monoclinic manganese aluminum telluride Mn$_3$AlTe$_6$ in No. 6, T/K = 300 by r2SCAN+rVV10 -> frequency ω at which the normalized cumulative κ$_L$ of 100 nm grains reaches 50% 37 cm^-1, frequency ω at which the normalized cumulative κ$_L$ of 100 nm grains reaches 90% 75 cm^-1